When an As_P center in GaAl2PSb2 (Cm) (1 in 6) is calculated with DFT-HSE06 (remark: doubtful: it includes the strain energy of another functional's geometry), the energy of substitution is 0.0 eV.
When Zr2TaNb2Fe (C2/m) is calculated with TPSS, the density of electronic states g(E) within roughly 0.4 eV on either side of the Fermi level is 0.900 states/eV per atom.